DFT results

SevenNet-l3i5 (machine-learned potential) gives Ni6AgCo (#10) a ΔEf of 0.17 eV per atom.